Simulation summary

Compound; Space group; System; Method; Remark; Result
Zr-Ti-Ir compound Zr5Ti4Ir4; I4/m; -; r2SCAN; -; "a-axis lattice constant 10.64 angstrom; cell length c 4.310 angstrom; mass density 9.631 g/cc; mean distance to the closest neighbouring atom 2.628 angstrom; shortest nearest-neighbor distance 2.559 angstrom"
HgGa2S2Se2; P1; Cd(Hg) center, 1 of 5 replaced; HSE06; -; "computed maximum bandgap in the neighbourhood of the Fermi energy 2.252 eV; computed ε(lowest unoccupied) − ε(highest occupied) 2.252 eV"
Fr5RbH2Cl4; P3m1; long dopant–dopant distance; HSE06; -; "computed maximum bandgap in the neighbourhood of the Fermi energy 3.602 eV; computed ε(lowest unoccupied) − ε(highest occupied) 3.602 eV; pair binding energy (negative = bound) 0.017 eV"
iron cobalt silicide (Fe2Co5Si); Pbam; -; r2SCAN+rVV10; doubtful: it includes the strain energy of another functional's geometry; E_f -0.19 eV/atom
RbNiBr3; P63/mmc; neutral F interstitial, 30-atom cell; SCAN+rVV10; not the ground state; "total spin magnetic moment of the cell 11 Bohr magnetons; largest atomic spin magnetic moment 1.542 Bohr magnetons"
Fe-Co-Ga compound FeCo2Ga; P4/mmm; Ga(Co)^0 center, periodic cell with 32 atoms; PBEsol; -; "D(E) averaged from about 0.4 eV below to about 0.4 eV above EF 0.619 states/eV per atom; spin polarization ratio near the Fermi energy -24.69 %; total spin magnetic moment of the cell 38.28 Bohr magnetons; largest atomic spin magnetic moment 2.740 Bohr magnetons"
pyrite-type PdN2; Pa-3; Ca(Pd) center, 1 of 8 replaced; r2SCAN; doubtful; ΔE_sub -2.98 eV
ZnAg2SiS4; Fmm2; -; r2SCAN; -; median optical transition energy 6.363 eV
manganese zirconium germanide (Mn2ZrGe2); I4/mmm; -; r2SCAN; -; E_f -0.44 eV/atom
Ti-Ni-Zn compound TiNi3Zn2; P-3m1; Co(Ni) center (next to 1 Ti and 7 Zn), 4.17% Co substitution; r2SCAN; -; D(E) averaged from about 0.4 eV below to about 0.4 eV above EF 0.667 states/eV per atom
CaBiBS4; P-1; -; rVV10; -; "computed maximum bandgap in the neighbourhood of the Fermi energy 1.537 eV; computed ε(lowest unoccupied) − ε(highest occupied) 1.537 eV"
potassium sodium lead oxide (K2Na2PbO4); C2/m; -; PBEsol; -; effective mass of electrons 0.35 m_e
Mo6SnSe8; R-3; neutral Mo interstitial, 30-atom cell, from the pure elements; OFR2; doubtful: it includes the strain energy of another functional's geometry; E_f 1.11 eV
lanthanum nickel gallium silicide (La2NiGaSi2); Imm2; -; r2SCAN; doubtful: it includes the strain energy of another functional's geometry; E_f -0.80 eV/atom
Zr2TiGeO8(100); Cmmm; thickness t = 9.9 Å; HSE06; -; specific surface energy 1.00 J/m^2
ZrTiSi; -; (001) film, about 7 Å thick (on the ordered crystal's own axes), with V for the outermost Zr; PBEsol+SOC; -; magnetic moment 0.08 Bohr magnetons per atom